Calculations on a Ga atom (with a share of the trapped electrons; neighbours O at 1.88, 1.89 and 1.95 Å; nearest metal Ga at 2.62 Å; 1.5 Å from the defect) at an O vacancy (charge 0; the missing O was bonded to 2 Ga and 1 Zn; nearest metals Ga at 1.5 Å, Ga at 1.5 Å, Zn at 2.3 Å, Ga at 2.9 Å and Ga at 3.3 Å) in amorphous Ga-Zn oxide (Ga:Zn = 2:1) with r2SCAN ΔSCF (remark: not checked against measurements; a learned potential made the glass) yield a Ga 2p binding energy relative to the average for gallium in the defect-free film of -0.30 eV.